DFT results

When K2Na2PtH6 (No. 166) is calculated with r²SCAN, the density ρ is 2.38 g/cm³, the ΔE vs. competing phases is 77 meV per atom, the cohesive energy per atom is 2.48 eV/atom and the electronic DOS g(EF) is 0.09 per eV per atom.